{"formula": "La(SH)3", "sg": "P63/m", "xc": "r²SCAN", "Vzz(La) [×10²¹ V/m²]": -4.08, "electric field gradient asymmetry η at the lanthanum nucleus": 0.00, "La quadrupolar coupling constant CQ (absolute value) [MHz]": 20.3, "highest nuclear quadrupole resonance frequency of lanthanum [MHz]": 4.36, "Vzz(H) [×10²¹ V/m²]": 2.28, "electric field gradient asymmetry η at the hydrogen nucleus": 0.01}
{"formula": "Re₃Tl₂S₆", "sg": "C2/c", "xc": "r²SCAN", "compression modulus [GPa]": 42}
{"formula": "cubic Rb₂GeF₆", "xc": "r²SCAN", "elastic shear modulus [GPa]": 9.0, "Young's modulus E [GPa]": 23.6, "Poisson's ratio (μ)": 0.31, "density [g cm⁻³]": 3.86, "bulk modulus (K) [GPa]": 20.6, "universal elastic anisotropy index": 0.00}
{"formula": "C₃H₆ClN₃O₄", "sg": "Cmc2₁", "xc": "r²SCAN+rVV10", "elastic shear modulus [GPa]": 10.3, "Young's modulus E [GPa]": 26.3, "Poisson's ratio (μ)": 0.28, "density [g cm⁻³]": 1.85, "bulk modulus (K) [GPa]": 19.8, "universal elastic anisotropy index": 0.24}
{"formula": "C₁₅H₉ClO", "sg": "P2₁", "xc": "r²SCAN+rVV10", "average Bader charge of C [e]": 0.05, "average Bader charge of H [e]": 0.08, "average Bader charge of O [e]": -1.18, "average Bader charge of Cl [e]": -0.26}
{"formula": "BaSr2PtO6", "sg": "P21/c", "xc": "r²SCAN", "E_f [eV per atom]": -2.01}
{"formula": "ordered HfGa₁.₅Al₀.₅", "sg": "Cmmm", "xc": "r²SCAN", "occupation n_5d per Hf atom": 3.3, "centre of gravity of the occupied Hf 5d states with respect to the Fermi energy [eV]": -2.48, "occupation n_4s per Ga atom": 1.0, "centre of gravity of the occupied Ga 4s states with respect to the Fermi energy [eV]": -6.88, "occupation n_4p per Ga atom": 2.1, "centre of gravity of the occupied Ga 4p states with respect to the Fermi energy [eV]": -3.61}
{"formula": "In₂CdPbBr₆", "sg": "P4mm", "xc": "r²SCAN+rVV10 shifted to the HSE06 gap", "no(589 nm)": 2.22, "index of refraction for c-polarized light (589 nm)": 2.23}
{"formula": "Cd₂PbCs₃Br₉", "sg": "P-3m1", "xc": "r²SCAN+rVV10", "average Bader volume per Cs atom [Å³]": 41.1, "average Bader volume per Pb atom [Å³]": 23.4, "average Bader volume per Cd atom [Å³]": 16.6, "average Bader volume per Br atom [Å³]": 39.0}
{"formula": "SnAg₆", "sg": "R-3m", "xc": "r²SCAN", "ε″ (interband, 3 eV)": 8.3, "ε″ (interband, 5 eV)": 3.4}
{"formula": "ordered CaSe₀.₅S₀.₅", "sg": "P4/mmm", "xc": "r²SCAN", "occupation n_4p per Se atom": 5.4, "occupied Se 4p band centre relative to the VBM [eV]": -1.51, "occupation n_3p per S atom": 5.4, "occupied S 3p band centre relative to the VBM [eV]": -1.44}
{"formula": "Co₂TlKCl₆", "sg": "C2/c", "xc": "r²SCAN+U+rVV10", "theoretical smallest valence-to-conduction band separation at the same k-point [eV]": 3.28, "theoretical electronic band gap Eg with SOC included [eV]": 3.25}